Computed values

MgO, (N<sub>O</sub> + Vac<sub>Mg</sub>) complex, charge +1, spin 1, about Cs symmetry, nucleus: Mg with 6 O at 2.03 to 2.26 Å, 2.81 Å from the atom with the most spin, mean of 2 alike by DD-PBE0 on HSE06 geometries -> ²⁵Mg nuclear quadrupole coupling constant 6.60 MHz, spin density integrated over the atom's Voronoi cell 0.005 electrons